Calculated properties

Formula  Symmetry  Functional  Remark  Electron effective mass m* [m₀]
FrCrSe2  R-3m  GGA-PBEsol  doubtful  0.29
Ba2CaAl2P4  C2/m  GGA-PBEsol  doubtful: the gap is so narrow that the bands may be inverted  0.29
Cd4Zn4Te3S5  Cm  GGA-PBEsol  -  0.10
Cd2SnBr6  C2/m  rVV10  -  0.49